A Ti–N defect pair (Ti_Hf–N_O) in monoclinic HfO₂ (space group #14) (charge 0, spin 1/2, on the O site with 3 Hf at a mean 2.08 Å, about C1 symmetry, nucleus: O with 3 Hf at 2.02 to 2.16 Å, 2.81 Å from the atom with the most spin) was studied in DFT-HSE06 (remark: this charge is never the stable one), where its ¹⁷O principal hyperfine coupling constant (smallest in magnitude) equals -4.52 MHz, its oxygen-17 hyperfine interaction tensor eigenvalue with the middle absolute value equals -4.79 MHz, its ¹⁷O A-tensor eigenvalue of largest magnitude equals -18.7 MHz and its A_iso^core(¹⁷O) equals 3.75 MHz.